DFT results

The hydrogen–barium complex (H_i–Ba_Hf) in monoclinic HfO2 (charge -3, C1 symmetry, local vibrational mode: the 2nd highest of 3) was studied in PBEsol at r2SCAN's lattice (remark: may depend on the cell's size and k-points), where its ν_harm equals 1237 cm⁻¹.

The band of the O-H stretch of weakly hydrogen-bonded OH bonded to Si (the lower in wavenumber of 2 such; one mode per cell) at the reacting site after the step Hf-O-H* + HfCl4 → Hf-O-HfCl3* + HCl (earlier: HfCl4 binds at O-H and loses Cl as HCl, then H2O replaces the grafted group's Cl with OH, releasing HCl (three times)) on α-cristobalite SiO2(101) with 4.9 single silanols per nm² (1.6 nm² cell) was studied in rev-vdW-DF2 (remark: such values missed their lab check in r2SCAN+rVV10; the product may have lower forms), where its ν̃_harm equals 3494 cm⁻¹.

Within r²SCAN, a nitrogen interstitial in BN (F-43m, #216) (charge -1, D2d symmetry, local vibrational mode: the highest of 2, mainly a stretch of N-N) is found to have a ν_harm of 1668 cm⁻¹, a harmonic LVM frequency (defect nitrogen as ¹⁵N instead of ¹⁴N) of 1642 cm⁻¹ and a harmonic LVM frequency (¹⁵N instead of ¹⁴N on one atom 1.31 Å away from the defect nitrogen) of 1642 cm⁻¹.

gaseous NiF2⁻ (doublet, anion of: nickel difluoride) was studied in ωB97X-D3(BJ), where its mode 1 harmonic frequency (4 modes sorted low to high) equals 136 cm⁻¹, its mode 2 harmonic frequency (4 modes sorted low to high) equals 190 cm⁻¹, its mode 3 harmonic frequency (4 modes sorted low to high) equals 472 cm⁻¹ and its mode 4 harmonic frequency (4 modes sorted low to high) equals 599 cm⁻¹.

Within r²SCAN, N on O's site next to a vacancy of Ga in beta-Ga2O3 (C2/m) (charge +3, at a 4-fold site of Ga and a 3-fold site of O, C1 but nearly Cs symmetry, local vibrational mode: the 3rd highest of 3, mostly of atoms other than the defect's N) (remark: its lab check passed, but had no case like this; the defect's name may not fit its relaxed structure) is found to have a ν_harm of 918 cm⁻¹ and a harmonic LVM frequency (defect nitrogen as ¹⁵N instead of ¹⁴N) of 916 cm⁻¹.

Within r2SCAN+rVV10, the band of the Si-H stretch of SiH bonded to three Si (8 modes per cell) on Si(100)-(2×1), with one H on each dimer atom (1.2 nm² cell) is found to have an intensity-weighted ⟨ν̃_harm⟩ of 2161 cm⁻¹, an anharmonic vibrational frequency in the Morse approximation of 2080 cm⁻¹ and a harmonic frequency with H replaced by D of 1554 cm⁻¹.

Within GGA-PBEsol, the band of the O-H stretch of hydrogen-bonded OH bonded to three Mg (2 modes per cell) at the reacting site after the step O-H* + MoO2Cl2 → O-MoO2Cl* + HCl on hydroxylated MgO(111), with 13.1 bridging OH per nm² (A_cell = 0.9 nm²) (remark: such values missed their lab check in r2SCAN+rVV10; the product may have lower forms) is found to have an intensity-weighted ⟨ν̃_harm⟩ of 3608 cm⁻¹.

The hydrogen–tantalum complex (H_i–Ta_Zr) in monoclinic ZrO2 (P2_1/c, #14) (charge 0, C1 symmetry, local vibrational mode: the 3rd highest of 3) was studied in PBEsol at r2SCAN's lattice, where its ν_harm equals 964 cm⁻¹.